{"formula": "baddeleyite-type HfO2", "case": "Ta(Hf)-N(O) associate, lowest-energy structure taken separately for each charge", "xc": "DD-r²SCAN", "remark": "its two charges lie on unlike sites or axes; not checked against measurements", "(0/1-) charge transition level above the VBM [eV]": 5.49, "pressure dependence of the (0/-1) level above EV, d(ET − EV)/dP [meV/GPa]": 24, "pressure coefficient of EC − ε(0/-1) [meV/GPa]": -16}
{"formula": "ScAl7N8", "sg": "Cm, #8", "case": "Ce(Al), alloy with ordered site occupancy, 2a crystallographic site with 4 adjacent nitrogen atoms, 1.91 Å away on average", "xc": "r²SCAN with HSE06 band edges", "remark": "less sure for a partly filled d or f shell; the host's gap may be too narrow; not checked against measurements", "(1+/0) charge transition level above the VBM [eV]": 2.83, "(1+/0) charge transition level below the CBM [eV]": 2.51, "(0/1-) charge transition level above the VBM [eV]": 4.91, "(0/1-) charge transition level below the CBM [eV]": 0.43}
{"formula": "β-Ga2O3", "sg": "C2/m", "case": "Ca on Ga's site next to a vacancy of O, in its lowest form at each charge", "xc": "r²SCAN", "remark": "its two charges lie on unlike sites or axes; one charge would lose its carrier to a band; not checked against measurements", "(2+/1+) charge transition level above the VBM [eV]": -0.27, "pressure dependence of the (+2/+1) level above EV, d(ET − EV)/dP [meV/GPa]": 25, "pressure coefficient of EC − ε(+2/+1) [meV/GPa]": 20}
{"formula": "AlN", "case": "Re(Al), net magnetization 0 μB (q = 0), 1 μB (q = -1), metastable geometry for q = -1", "xc": "HSE", "(0/1-) charge transition level above the VBM [eV]": 4.61, "(0/1-) charge transition level below the CBM [eV]": 0.98}